Simulation summary

HSE06@PBE gives InGaSe2 (P-3m1, no. 164) a calculated E_gap of 1.07 eV. HSE06@PBE predicts that a free-standing 2D crystal of BiSbSeTe2 (C2/m, no. 12) (layer count 2) has a calculated E_gap of 0.69 eV. PBE gives the (11-20) surface of NbMoCN (P3m1, no. 156) (7.3 Å thin film) a calculated E_gap of 0.00 eV. PBEsol predicts that the (010) surface of HfZr2Ni3Al3 (Amm2, no. 38) (5.9 Å thin film) has a calculated E_gap of 0.00 eV. PBE gives a (10-10) film of Zn (about 12 Å thick) a calculated E_gap of 0.00 eV. PBE0@PBE gives TlInClBr (P4mm, no. 99) a calculated E_gap of 3.02 eV. LDA gives a (11-20)-oriented slab of CaMg2Bi2 (approx. thickness 10 Å, As instead of the outermost Bi) a calculated E_gap of 0.59 eV. HSE06@PBE gives GaAlN2 (P3m1, no. 156) a calculated E_gap of 3.99 eV. PBEsol gives Al5GaPN5 (Cm, no. 8) a calculated E_gap of 1.52 eV. PBE gives the (100) surface of Cu3Se2 (P-421m, no. 113) (12.8 Å thin film) a calculated E_gap of 0.00 eV. HSE06 predicts that the (11-20) surface of Mg2AsCl (R3m) (8.7 Å film) has a calculated E_gap of 1.62 eV. HSE06@PBE predicts that the (0001) surface of rhombohedral In2O3 (4.9 Å thin film) has a calculated E_gap of 2.66 eV. Experiment gives bulk In2O3 (corundum type, R-3c) a band gap of 3.0 eV (approximate).